Simulation summary

formula  case  theory  remark  lattice thermal conductivity κL at room temperature including only the force-constant perturbation of the defect [W/mK]
4H-SiC  fluorine-for-carbon substitution (F_C), 4H polytype, hexagonal (h) C site, charge -1, F relaxed off the site, no free-carrier scattering, 1e20 defects/cm³, averaged over directions  PBEsol (partly with r2SCAN force constants) + T-matrix and Boltzmann transport  the same calculation in r2SCAN missed its lab check on dopants that give free carriers; the defect's scattering is probably a little low; from a small supercell, whose images affect the defect strongly  153